Q: What does r2SCAN give for AlAg4Sc5 (space group P4/mmm)?
A: The minimum Sc–Ag interatomic distance is 2.92 Å and the minimum Sc–Al interatomic distance is 2.95 Å.